## CuMgMn3O8 (C2/m)
r2SCAN+U results
magnetisation μ0M: 0.66 T

## Fe1 Ru2 V1 (Fm-3m)
r²SCAN results
mean Bader atomic volume of vanadium: 9.2 Å³
mean Bader atomic volume of iron: 10.3 Å³
mean Bader atomic volume of ruthenium: 16.8 Å³

## Mo1 Pt1 Rh1 W1 (Pmmm)
r²SCAN results
rhodium electric field gradient (Vzz): -3.47 ×10²¹ V/m²
quadrupole asymmetry parameter for rhodium: 0.29

## Na1 O5 P1 U1 (C2/c)
r2SCAN+U shifted to the HSE06 gap results
photon energy hν at the 1 per micron onset of direct absorption: 4.50 eV
computed blueshift of the absorption onset from the bandgap: 0.96 eV
photon energy hν at the 10 per micron onset of direct absorption: 6.34 eV
direct absorption coefficient at 589 nm: 0.00 per μm
ideal solar cell efficiency for a 0.5 μm thick absorber with direct absorption only: 0.1 %